Calculated properties

Within PW91, the point defect F_i^{0} in rhombohedral nickel(II) oxide (space group R-3m) (28 atoms/cell) is found to have a total magnetization of the cell of 1 Bohr magnetons and a largest atomic spin magnetic moment of 1.357 Bohr magnetons.